DFT results

crystal & space group & theory & remark & energy relative to the composition-weighted average of CaMg2Pt2 and CaMg2Pd2 in their I4/mmm forms [meV atom⁻¹] \\
\hline
Pt3PdMg4Ca2 & Amm2, No. 38 & r2SCAN+SOC & doubtful: it includes the strain energy of another functional's geometry & -0.758 \\
PtPdMg2Ca & Cmcm, No. 63 & DFT (LDA) & doubtful: it includes the strain energy of another functional's geometry & -3.007 \\